Simulation summary

| formula | symmetry | case | theory | result |
|---|---|---|---|---|
| zinc blende indium monoarsenide | F-43m | temperature: 600 | r2SCAN+rVV10 | lattice thermal conductivity along c at 600 K by the Boltzmann equation in r2SCAN 10.71 W/(m K) |
| K2PaF7 (potassium heptafluoroprotactinate(V)) | C2/c | - | PBEsol with ACBN0's U's | mean U of the most electronegative anion's p shell by ACBN0 9.1 eV |